When the (11-20) facet of rhombohedral BaPbF₆ (barium hexafluoroplumbate(IV)) (R-3, No. 148) (thickness t = 3.7 Å) is calculated with PBEsol+D3(BJ) (remark: doubtful: it includes the strain energy of another functional's geometry), the specific surface energy is 0.44 J/m^2.

We ran EAM (force field) on the (010) surface of Ta3Mo (Immm) (6.9 Å film) and found that its specific surface energy is 2.09 J/m^2.

We ran MACE-MPA-0 (machine-learned potential) on the (001) surface of Ag3Al (C2/c) (4.7 Å film) and found that its specific surface energy is 0.69 J/m^2.

We ran PBEsol on the (11-20) facet of rhombohedral Ba₂Pt₆GeAs (R-3m, No. 166) (thickness t = 6.7 Å) and found that its specific surface energy is 0.94 J/m^2.